CrPt12Zn3 (space group No. 123), under biaxial strain of -1.5% in the (001) plane, other dimensions fixed by PBEsol => N(E) within ~0.4 eV of EF 0.776 states/eV per atom, spin polarisation in the vicinity of the Fermi level 16.62 %, largest on-site spin moment 2.054 μB, E_strain 11.54 meV atom⁻¹, average in-plane stress (σxx + σyy)/2 (tensile > 0) -9.010 GPa
ZrB12 (zirconium dodecaboride) (space group No. 225), +2% (001) biaxial strain by LDA => N(E) within ~0.4 eV of EF 0.104 states/eV per atom
NbWS2Se2 (space group No. 6) by rev-vdW-DF2 => N(E) within ~0.4 eV of EF 0.399 states/eV per atom
UAu2 (space group Cmmm), +2% biaxial strain in the (001) plane by HSE06 => N(E) within ~0.4 eV of EF 0.583 states/eV per atom, E_strain 13.74 meV atom⁻¹, average in-plane stress (σxx + σyy)/2 (tensile > 0) 5.083 GPa
PdNi6Sn4 (space group No. 156) by AM05 => N(E) within ~0.4 eV of EF 0.602 states/eV per atom
La6CuAuAl6Si4 (space group P-62m), +3% biaxial strain in the (0001) plane by r²SCAN => N(E) within ~0.4 eV of EF 0.454 states/eV per atom, E_strain 13.55 meV atom⁻¹, average in-plane stress (σxx + σyy)/2 (tensile > 0) 2.962 GPa
PbSi5CGe5 (space group P3m1) by MS0 => N(E) within ~0.4 eV of EF 0.134 states/eV per atom
ordered Hf0.25Zr0.25Ti0.5PdCuAl (space group No. 121) by PBEsol => N(E) within ~0.4 eV of EF 0.449 states/eV per atom
Mo2WVSe5Te3 (space group No. 6), 6 GPa by optB88-vdW (remark: doubtful: the average over energy may be far from the value at the Fermi level itself, and can even change the other way) => N(E) within ~0.4 eV of EF 0.344 states/eV per atom
Au2GaTe3 (space group No. 9) by LDA => N(E) within ~0.4 eV of EF 0.377 states/eV per atom
AgCu2GaS4 (space group No. 31) by PBEsol+SOC => N(E) within ~0.4 eV of EF 0.661 states/eV per atom
SbTeSe4 (space group No. 15) by LDA => N(E) within ~0.4 eV of EF 0.365 states/eV per atom
ordered Hf3Zr0.5Ti0.5N (space group No. 123), P4/mmm-type order, 67% pairs of dissimilar atoms by PBEsol => N(E) within ~0.4 eV of EF 0.849 states/eV per atom, energy relative to the Fm-3m ordering -4.948 meV atom⁻¹
PdRu6Sn4 (space group No. 156), 6 GPa by vdW-DF2 => N(E) within ~0.4 eV of EF 1.051 states/eV per atom, spin polarisation in the vicinity of the Fermi level -11.23 %, largest on-site spin moment 1.040 μB
CrMoMn2Rh12 (space group No. 139) by v2-sregTM => N(E) within ~0.4 eV of EF 1.000 states/eV per atom, spin polarisation in the vicinity of the Fermi level 26.96 %, largest on-site spin moment 3.447 μB
Hg5Cd2Te7 (space group R-3m) by r²SCAN => N(E) within ~0.4 eV of EF 0.466 states/eV per atom
In7PN4Sb2 (space group R3m) by PBEsol => N(E) within ~0.4 eV of EF 0.252 states/eV per atom
Mn3NP (space group No. 63), nonmagnetic calculation by PBEsol => N(E) within ~0.4 eV of EF 1.346 states/eV per atom, E − EFM (FM-initialized reference) 125.1 meV per Mn atom
Ag4In3Sn3 (space group P2/c) by r²SCAN => N(E) within ~0.4 eV of EF 0.370 states/eV per atom
Sn2As3O10 (space group No. 8) by r²SCAN => N(E) within ~0.4 eV of EF 0.186 states/eV per atom
TiVSn2S8 (space group No. 164), under biaxial strain of -3.6% in the (0001) plane, other dimensions fixed by r2SCAN+D3(BJ) => N(E) within ~0.4 eV of EF 0.222 states/eV per atom, spin polarisation in the vicinity of the Fermi level 67.08 %, largest on-site spin moment 1.233 μB
ZrTa5B6 (space group No. 12), under biaxial strain of +2% in the (001) plane, other dimensions fixed by SG4 => N(E) within ~0.4 eV of EF 0.216 states/eV per atom, E_strain 17.52 meV atom⁻¹, average in-plane stress (σxx + σyy)/2 (tensile > 0) 11.16 GPa
ordered MoReS3.5Se0.5 (space group No. 156) by HSE06+D3(BJ) => N(E) within ~0.4 eV of EF 0.371 states/eV per atom
Nb2MoReSe8 (space group No. 156), using the Nb2MoReS8 cell parameters by HSE06 (remark: doubtful: the cells may be in different spin or electronic states, so their differences needn't come from the stated change) => N(E) within ~0.4 eV of EF 0.269 states/eV per atom, spin polarisation in the vicinity of the Fermi level 33.18 %
TaNbVWTe8 (space group No. 8) by HSE06 => N(E) within ~0.4 eV of EF 0.210 states/eV per atom, spin polarisation in the vicinity of the Fermi level -10.48 %, largest on-site spin moment 1.891 μB
Li5MnPt6 (space group No. 71), using the Mg5MnPt6 cell parameters by HSE06 => N(E) within ~0.4 eV of EF 0.289 states/eV per atom, spin polarisation in the vicinity of the Fermi level 1.19 %, largest on-site spin moment 4.415 μB
FeCu3C6N6 (space group No. 162), -1.5% (11-20) biaxial strain by vdW-DF2 => N(E) within ~0.4 eV of EF 0.491 states/eV per atom, spin polarisation in the vicinity of the Fermi level -34.01 %, largest on-site spin moment 0.546 μB
Na4Co3IrTe8 (space group No. 166) by r2SCAN-L => N(E) within ~0.4 eV of EF 0.303 states/eV per atom
ScNi3Ga2 (space group No. 194), -3% uniaxial deformation along [0001] by r²SCAN => N(E) within ~0.4 eV of EF 0.461 states/eV per atom, E_strain 6.438 meV atom⁻¹, uniaxial stress (tension positive) -5.379 GPa
CaBiF6 (space group No. 143) by r²SCAN (remark: doubtful: the average over energy may be far from the value at the Fermi level itself, and can even change the other way) => N(E) within ~0.4 eV of EF 0.209 states/eV per atom
TaNb5C6 (space group No. 146), using the TaNb5N6 cell parameters by r²SCAN => N(E) within ~0.4 eV of EF 0.595 states/eV per atom
Cs2CrClBr5 (space group I4mm), spins ferromagnetic by WC => N(E) within ~0.4 eV of EF 0.926 states/eV per atom, spin polarisation in the vicinity of the Fermi level 47.82 %, largest on-site spin moment 2.186 μB